First-principles data

HfMo2N3 in Immm by PBEsol -> volume 10.6 Å³/atom
Ti2ReMoS8 in P3m1 by PBE+D3(BJ) -> volume 17.7 Å³/atom